* CaTi4O9 [P4/n, No. 85]: r2SCAN formation energy -3.3 eV atom⁻¹
* WFe2P [I-42m, No. 121]: r2SCAN formation energy -0.1 eV atom⁻¹